BiOSe (I4/mmm) was studied in HSE06, where its calculated bandgap equals 1.0 eV.

K2RbSeF (#123) was studied in HSE06, where its calculated bandgap equals 3.1 eV.